{"formula": "Cu2Ag3", "sg": "C2/m", "xc": "DFT (r2SCAN)", "Cu–Cu nearest-neighbor distance [Å]": 2.46, "shortest Cu–Ag bond length [Å]": 2.68, "Ag–Ag nearest-neighbor distance [Å]": 2.86}
{"formula": "LiCmTe2", "sg": "R-3m", "xc": "r2SCAN+rVV10", "shortest Li–Te bond length [Å]": 3.05, "minimum Cm–Te interatomic distance [Å]": 3.12}
{"formula": "Al2TeS4", "sg": "I4/m", "xc": "DFT (r2SCAN)", "shortest Al–S bond length [Å]": 2.27, "shortest Te–S bond length [Å]": 2.70}
{"formula": "Fr3NaCl4", "sg": "Amm2", "xc": "r2SCAN+rVV10", "shortest Na–Cl bond length [Å]": 2.65, "shortest Fr–Cl bond length [Å]": 3.46}
{"formula": "TiNb2Sb", "sg": "P42/mmc", "xc": "DFT (r2SCAN)", "Nb–Nb nearest-neighbor distance [Å]": 2.58, "Ti–Ti nearest-neighbor distance [Å]": 2.63, "shortest Nb–Sb bond length [Å]": 2.93}
{"formula": "LaTa2Ir2", "sg": "I4/mmm", "xc": "DFT (r2SCAN)", "shortest Ta–Ir bond length [Å]": 2.58, "shortest La–Ir bond length [Å]": 3.44}
{"formula": "Sc3TaPt12", "sg": "P4/mmm", "xc": "DFT (r2SCAN)", "Pt–Pt nearest-neighbor distance [Å]": 2.77, "shortest Sc–Pt bond length [Å]": 2.77, "shortest Ta–Pt bond length [Å]": 2.77}
{"formula": "ScMgZn2", "sg": "Fm-3m", "xc": "DFT (r2SCAN)", "shortest Mg–Zn bond length [Å]": 2.83, "shortest Sc–Zn bond length [Å]": 2.83}
{"formula": "CrRh5As", "sg": "P4/mmm", "xc": "DFT (r2SCAN)", "shortest Rh–As bond length [Å]": 2.47, "shortest Cr–Rh bond length [Å]": 2.66, "Rh–Rh nearest-neighbor distance [Å]": 2.66}
{"formula": "SbP3O9", "sg": "Cc", "xc": "DFT (r2SCAN)", "shortest P–O bond length [Å]": 1.47, "shortest Sb–O bond length [Å]": 2.05}
{"formula": "CsEuS2", "sg": "P63/mmc", "xc": "r2SCAN+rVV10", "shortest Eu–S bond length [Å]": 2.83, "shortest Cs–S bond length [Å]": 3.49}
{"formula": "KAgBe2F6", "sg": "C2/c", "xc": "DFT (r2SCAN)", "shortest Be–F bond length [Å]": 1.51, "shortest Ag–F bond length [Å]": 2.41, "shortest K–F bond length [Å]": 2.65}
{"formula": "Na4TlCl5", "sg": "Immm", "xc": "r2SCAN+rVV10", "shortest Na–Cl bond length [Å]": 2.73, "shortest Tl–Cl bond length [Å]": 2.94}
{"formula": "SrEuCl4", "sg": "P4/mmm", "xc": "r2SCAN+rVV10", "shortest Eu–Cl bond length [Å]": 2.99, "shortest Sr–Cl bond length [Å]": 3.00}
{"formula": "CaNpTiO6", "sg": "P-31c", "xc": "r2SCAN+U", "shortest Ti–O bond length [Å]": 1.97, "shortest Np–O bond length [Å]": 2.06, "shortest Ca–O bond length [Å]": 2.40}
{"formula": "La3Zn3Ge", "sg": "Imm2", "xc": "DFT (r2SCAN)", "shortest Zn–Ge bond length [Å]": 2.53, "Zn–Zn nearest-neighbor distance [Å]": 2.54, "shortest La–Zn bond length [Å]": 3.17, "shortest La–Ge bond length [Å]": 3.23}
{"formula": "Y2Rh2Si3", "sg": "Cmcm", "xc": "DFT (r2SCAN)", "Si–Si nearest-neighbor distance [Å]": 2.36, "shortest Rh–Si bond length [Å]": 2.42, "shortest Y–Si bond length [Å]": 2.90}
{"formula": "CaPd2PtB", "sg": "P4/mmm", "xc": "DFT (r2SCAN)", "shortest Pt–B bond length [Å]": 2.09, "shortest Pd–B bond length [Å]": 2.16, "shortest Ca–Pd bond length [Å]": 3.01}
{"formula": "TaNb2Sn", "sg": "Ama2", "xc": "DFT (r2SCAN)", "shortest Ta–Nb bond length [Å]": 2.61, "Nb–Nb nearest-neighbor distance [Å]": 2.62, "shortest Nb–Sn bond length [Å]": 2.95}
{"formula": "V2Ni5Rh2", "sg": "P-1", "xc": "DFT (r2SCAN)", "Ni–Ni nearest-neighbor distance [Å]": 2.43, "shortest V–Rh bond length [Å]": 2.46, "shortest V–Ni bond length [Å]": 2.47}
{"formula": "Ti3Ni2Ir", "sg": "Cmmm", "xc": "DFT (r2SCAN)", "shortest Ti–Ni bond length [Å]": 2.46, "shortest Ti–Ir bond length [Å]": 2.60}
{"formula": "BaV2F6", "sg": "P-31m", "xc": "r2SCAN+U", "shortest V–F bond length [Å]": 2.09, "shortest Ba–F bond length [Å]": 2.60}
{"formula": "CaCu(SeO3)2", "sg": "C2/c", "xc": "r2SCAN+U", "shortest Se–O bond length [Å]": 1.66, "shortest Cu–O bond length [Å]": 1.94, "shortest Ca–O bond length [Å]": 2.43}
{"formula": "PdSe", "sg": "P42/mmc", "xc": "DFT (r2SCAN)", "shortest Pd–Se bond length [Å]": 2.45}